Calculated properties

[r2SCAN+rVV10] HgIn6Te4 (P-1), (11-1) surface: work function = 4.51 eV
[r2SCAN] Ca2HgSn (Fm-3m, No. 225): energy of formation = -0.73 eV per atom
[HSE06] AgGaMg2S4 (I-42m, No. 121): lattice thermal conductivity along a at 300 K by the Boltzmann equation in HSE06 = 3.80 W/(m K), lattice thermal conductivity along b at 300 K by the Boltzmann equation in HSE06 = 3.80 W/(m K), lattice thermal conductivity along c at 300 K by the Boltzmann equation in HSE06 = 3.39 W/(m K), free path beyond which half of the heat is carried at 300 K by the Boltzmann equation in HSE06 = 56.2 nm, mean lattice thermal conductivity with one isotope of each element at 300 K by the Boltzmann equation in HSE06 = 3.71 W/(m K), share of the heat-carrying phonons' scattering that is by four-phonon collisions at 300 K by the Boltzmann equation in HSE06 = 20.3 %
[r2SCAN] (11-20) AsKMgO4 surface (P63, No. 173): surface energy = 0.77 J/m²
[r2SCAN+rVV10] (0001) cesium sulfide surface (P-3m1, No. 164): surface energy = 0.08 J/m²
[phonons at Γ and the response to a field (r2SCAN+rVV10)] MgSb (Pbca, No. 61), temperature: 300, bands: hse06, carriers: electrons, doping: 19: static permittivity, as AMSET was given it = 18.4, polar phonon's effective energy = 20 meV
[r2SCAN+rVV10] Pd5TlTe2 (I4/mmm): energy of formation = -0.33 eV per atom
[r2SCAN+rVV10] CLu2Pt (R-3m, No. 166): net moment = 0.00 μB per atom